(111) cleavage with Be replacing Cu atoms at the fracture plane in cubic Cu (space group Fm-3m, #225) (Be coverage 4.52 atoms nm⁻² or 1 per 4 primitive 1×1 cells, no net cell charge, cleavage through a 2.06 Å interlayer gap) was studied in PBEsol on rescaled r2SCAN geometries (remark: the same calculation in r2SCAN missed its lab check), where its E_seg per Be atom (bulk → relaxed cleavage surface, negative values weaken cohesion) equals 0.12 eV and its change in relaxed work of separation ΔW_sep/W_sep,0 relative to the pure crystal equals 2.6 %.